crystal & symmetry & case & theory & remark & surface energy [J/m2] \\
\hline
orthorhombic YGaN2(110) & Pmc21 & - & DFT-r2SCAN & - & 1.16 \\
Mn8Ir & I4/mmm & (100) surface & DFT-r2SCAN & - & 1.73 \\
In2BiP & I-42d & (101) surface & r2SCAN+rVV10 & - & 0.68 \\
Sc3Te4 & R3m & (0001) surface & r2SCAN+rVV10 & - & 0.15 \\
orthorhombic CBr3F(120) & Pnma & - & r2SCAN+rVV10 & - & 0.12 \\
Zr4N & P2/m & (102) surface & DFT-r2SCAN & perhaps lowered by a distortion & 1.90 \\
hexagonal ordered Mn5Ge1.5Si1.5(0001) & P-62m & - & DFT-r2SCAN & - & 1.41 \\
cubic Sm2Zr2O7(110) & Fd-3m & - & DFT-r2SCAN & - & 1.40 \\
orthorhombic CoAl6(111) & Cmcm & no spin & DFT-PBEsol & - & 1.02 \\
monoclinic Tl2PbZrSe4(100) & C2/c & - & r2SCAN+rVV10 & - & 0.33 \\
orthorhombic ErYAl2O6(211) & Pmc21 & - & DFT-r2SCAN & - & 1.72 \\
trigonal Fe5Si(10-14) & P-3m1 & - & DFT-r2SCAN & - & 2.51 \\
GdCo4B4 & P42/nmc & (001) surface & DFT-r2SCAN & - & 2.20 \\
Ba2ScSbO6 & Fm-3m & (311) surface & DFT-r2SCAN & - & 1.40 \\
trigonal MgZr5Ru6(10-12) & P-3m1 & - & DFT-r2SCAN & - & 2.47 \\
orthorhombic ordered Mg0.75Cd0.25S(110) & Pmn21 & - & DFT-r2SCAN & - & 0.59 \\